First-principles data

r2SCAN+rVV10 run on monoclinic (P21/c) Hf0.5Zr0.5O2 with Al on 18.8% of the cation sites and compensating vacancies on 4.69% of the O sites, stress-free, one quasi-random Hf13Zr13Al6O61 cell (remark: not checked against measurements) finished: orientationally averaged ε∞ = 4.44
CCSD(T)//ωB97X-D3(BJ) run on dissociative electron capture by Ir(NH2)3 in the gas phase giving Ir(NH2)2 + NH2⁻ (remark: not checked against measurements; includes a large, rough spin-orbit shift) finished: 0 K thermochemical limit for the reaction = 2.63 eV
PBEsol run on monoclinic (P21/c) HfO2 with Al on 12.5% of the cation sites and compensating vacancies on 3.12% of the O sites, with the dopants filling adjacent cation planes in turn, normal to the polar phase's b axis, stress-free, Hf28Al4O62 cell (remark: not checked against measurements) finished: orientationally averaged ε∞ = 4.69
r2SCAN+rVV10 run on tetragonal (P42/nmc) phase of HfO2 doped with Sr on 3.12% of cation sites, with 1.56% of the O sites vacant for charge compensation, epitaxially strained to the (111) plane of the polar phase at +2% biaxial strain, in its own lowest-energy orientation, single Hf31SrO63 SQS (remark: the tetragonal cell is distorted, and is tetragonal only on average) finished: Born effective charge Z* of Sr (average) = 2.62 e, Born effective charge Z* of Hf (average) = 5.18 e, Born effective charge Z* of O (average) = -2.59 e